With HISS, we obtain for oxygen vacancy (V_O) close to the interface between amorphous Al₂O₃ and amorphous SiO₂ (at a depth of 0.6 Å in amorphous Al₂O₃ from interface 1) (remark: one site in one model; a metastable level in HSE06; a lower structure may be missing; the same calculation in HSE06 missed its lab check) a transition level above valence band of amorphous Al2O3 (+2/+1) of 3.98 eV.